Calculated properties

r2SCAN+rVV10 run on Sr3Ce2ZrAs6 (C2/m) finished: volume = 27.1 Å³/atom
r2SCAN+rVV10 run on Na2LiBiBr6 (R3) finished: electric field gradient (EFG) Vzz at lithium nuclei = 0.007 ×10²¹ V/m², Li quadrupolar asymmetry parameter ηQ = 0.00, magnitude of the Li quadrupole coupling constant = 0.0064 MHz, highest NQR transition frequency for Li = 0.0032 MHz, electric field gradient (EFG) Vzz at bismuth nuclei = 0.42 ×10²¹ V/m², Bi quadrupolar asymmetry parameter ηQ = 0.00
DFT-r2SCAN run on La2SnO5 (Pnma) finished: electron effective mass for density of states calculations = 0.49 m₀, effective conduction band density of states (300 K) = 8.6e+18 cm^-3, ΔE to next CB = 0.32 eV, effective mass of holes = 5.6 m₀, valence band DOS mass = 11 m₀, VB effective density of states at room temperature = 9.5e+20 cm^-3
DFT-r2SCAN run on Rb2HgF5 (C2/c) finished: mean atoms-in-molecules (AIM) basin volume for Rb = 26.4 Å³, mean atoms-in-molecules (AIM) basin volume for Hg = 16.5 Å³, mean atoms-in-molecules (AIM) basin volume for F = 17.2 Å³
r2SCAN+U run on manganese pyrophosphate (P21/c) finished: spacing between the uppermost valence band and the next one of like spin = 0.07 eV
DFT-r2SCAN run on Sc3Mg2 (P4/mmm) finished: number of interstitial electrons per formula unit = 0.29
DFT-r2SCAN run on TiRh4Zn2Si (P4/mmm) finished: B0 = 223 GPa
DFT-r2SCAN run on LaPtGa4 (Cmcm) finished: B0 = 90 GPa
r2SCAN with spin–orbit coupling run on Li2SnGeBr6 (R3) finished: valence-band spin-splitting energy = 16 meV, k-linear spin-splitting coefficient of the valence band = 0.28 eV Å, magnitude of the conduction-band spin splitting = 81 meV
DFT-r2SCAN run on SrCa(O2)2 (C2) finished: B0 = 86 GPa
r2SCAN+rVV10 shifted to the HSE06 gap run on C20H28NiS6 (P-1) finished: refractive index n at 37° from [100] (λ = 589 nm) = 1.43, RI at 589 nm (vibration direction 26° from b) = 1.73, n(589 nm) at 17° from c = 1.99
DFT-r2SCAN run on CdRuTeO6 (P-31c) finished: effective mass of electrons = 1.50 m₀